crystal & symmetry & case & theory & remark & result \\
\hline
corundum (Al$_{2}$O$_{3}$) & - & missing O atom (VO) & PBE0 & - & transition level above valence band (+2/+1) 3.85 eV; transition level above valence band (+1/0) 4.43 eV; transition level above valence band (0/-2) 8.27 eV \\
La$_{3}$Au$_{3}$Bi$_{4}$ & #220 & La self-interstitial (La$_{i}$) & r2SCAN+rVV10 with HSE06 band edges & - & transition level above valence band (+3/+2) 0.66 eV; transition level below conduction band (+3/+2) 0.11 eV \\
Ag$_{2}$CdSiSe$_{3}$S & #8 & missing S atom (VS) & DD-RSH-CAM & - & transition level above valence band (+2/0) 0.53 eV; transition level below conduction band (+2/0) 1.38 eV; transition level above valence band (0/-1) 1.62 eV; transition level below conduction band (0/-1) 0.29 eV \\
Ge$_{2}$SeS & #26 & antisite S on the Ge sublattice (SGe), crystallographic site 2b, atomic coordinates (0.5, 0.36, 0.25) & r2SCAN+rVV10 with HSE06 band edges & further charges may be stable & transition level above valence band (0/-2) 0.66 eV; transition level below conduction band (0/-2) 0.89 eV \\